- C40 TiSi$_{2}$: r²SCAN (remark: without LO-TO splitting) top optical phonon 394 cm⁻¹
- V$_{2}$Ga$_{3}$ in C2/m, #12: HSE06 (remark: without LO-TO splitting) top optical phonon 296 cm⁻¹
- Mg$_{6}$ZnO$_{7}$ in R$\bar{3}$m, #166, under 2 GPa: PBEsol (remark: without LO-TO splitting) top optical phonon 691 cm⁻¹
- ordered Mg$_{0.5}$Hg$_{0.5}$SnP$_{2}$ in I$\bar{4}$, #82, +1.6% strain applied along the [001] axis: PBEsol (remark: without LO-TO splitting) top optical phonon 361 cm⁻¹
- NaSrP in F-43m: LDA (remark: without LO-TO splitting) top optical phonon 219 cm⁻¹
- InGaSSe$_{2}$ in Cc, #9: r²SCAN (remark: without LO-TO splitting) top optical phonon 381 cm⁻¹
- LiAgAl2S4 in I-4: HSEsol (remark: without LO-TO splitting) top optical phonon 451 cm⁻¹
- Sc$_{3}$InB$_{4}$ in Pmmm, #47: MACE-MPA-0 (machine-learned potential) (remark: doubtful: it relaxed to a cell whose proportions differ from the given one's by over 8%; without LO-TO splitting) top optical phonon 731 cm⁻¹
- LiIn$_{2}$SbTe$_{2}$ in I$\bar{4}$m2, #119, ε$_{biax}$ = +1.5% in the (110) plane, all other strains zero: HSE06 (remark: without LO-TO splitting) top optical phonon 286 cm⁻¹
- Li$_{2}$CdGeBr$_{6}$ in R3, #146: PBEsol (remark: without LO-TO splitting) top optical phonon 252 cm⁻¹
- Ni2Si in Fm-3m: PBEsol (remark: without LO-TO splitting) top optical phonon 406 cm⁻¹
- Hg5SSeTe3 in R3m: PBEsol (remark: without LO-TO splitting) top optical phonon 241 cm⁻¹